Calculated properties

- HfZrO4 (Cmmm), germanium at the hafnium position (GeHf): DD-RSH-CAM (0/+1) donor level above the valence band 1.48 eV, (0/+1) donor level below the conduction band 4.97 eV, (-2/0) transition level above the valence band 4.74 eV, (-2/0) transition level below the conduction band 1.71 eV
- 4H-SiC, boron–vacancy defect pair (BSi–VC), ground-state structure at each charge state q: DD-r2SCAN (remark: not checked against measurements) (-1/0) acceptor level above the valence band 2.88 eV, pressure coefficient of the energy separation from the VBM up to the (0/-1) level 0 meV/GPa, d(E_C − E_T)/dp, 0/-1 level 3 meV/GPa
- monoclinic ZrO2, chlorine–oxygen defect pair (Cl_O–O_i), ground-state structure at each charge state q: DFT (r2SCAN) (remark: one charge would lose its carrier to a band; not checked against measurements) (-2/-1) double acceptor level above the valence band 4.28 eV, pressure coefficient of the energy separation from the VBM up to the (-1/-2) level 18 meV/GPa, d(E_C − E_T)/dp, -1/-2 level -17 meV/GPa
- an adatom of S on free-standing monolayer 1T-SnS2: r2SCAN+rVV10 (remark: such values missed their lab check) (0/+2) transition level above the valence band 0.31 eV, (0/+2) transition level below the conduction band 1.64 eV, (+2/0) transition level referenced to vacuum -6.80 eV
- GaAl7N8 (Cm), interstitial tungsten atom (W_i), atomically ordered alloy: hybrid DFT (HSE06) (remark: a lower state may be missing; spin-orbit coupling matters here, and is left out; less sure for a partly filled d or f shell; the host's gap may be too narrow; this method missed its lab check) (+3/+4) transition level above the valence band 1.16 eV, (+3/+4) transition level below the conduction band 4.07 eV, (+2/+3) triple donor level above the valence band 2.14 eV, (+2/+3) triple donor level below the conduction band 3.09 eV, (+1/+2) double donor level above the valence band 2.92 eV, (+1/+2) double donor level below the conduction band 2.31 eV
- cristobalite-like GeSe2 (I-42d), oxygen at the selenium position (OSe): r2SCAN+rVV10 with HSE06 band edges (remark: the carriers may be the host's own) (-2/0) transition level above the valence band 2.07 eV, (-2/0) transition level below the conduction band 0.30 eV
- free-standing 2H-phase MoS2 monolayer with one S atom replaced by NH2: r2SCAN+rVV10 (remark: such values missed their lab check) (0/+1) donor level above the valence band 0.64 eV, (0/+1) donor level below the conduction band 1.13 eV, (+1/0) transition level referenced to vacuum -5.52 eV, (-1/0) acceptor level above the valence band 1.92 eV, (-1/0) acceptor level below the conduction band -0.15 eV, (0/-1) transition level referenced to vacuum -4.24 eV
- zircon-type HfSiO4, tin at the hafnium position (SnHf), ground-state structure at each charge state q: hybrid DFT (HSE06) (remark: not checked against measurements) (0/+1) donor level above the valence band 0.06 eV, pressure coefficient of the energy separation from the VBM up to the (+1/0) level -8 meV/GPa, d(E_C − E_T)/dp, +1/0 level 33 meV/GPa